DFT-r2SCAN gives In2AlSc3N6 (No. 12) a mean In–neighbor distance (6 nearest neighbors) of 2.319 angstrom and a mean Al–neighbor distance (6 nearest neighbors) of 2.135 angstrom.